zinc blende BeO, holes
functional: r2SCAN + spin-orbit coupling
Seebeck coefficient (1e+18 cm⁻³ doping, 300 K): 698 μV/K
Seebeck coefficient (1e+19 cm⁻³ doping, 300 K): 500 μV/K
Seebeck coefficient (1e+20 cm⁻³ doping, 300 K): 305 μV/K
Seebeck coefficient (1e+21 cm⁻³ doping, 300 K): 129 μV/K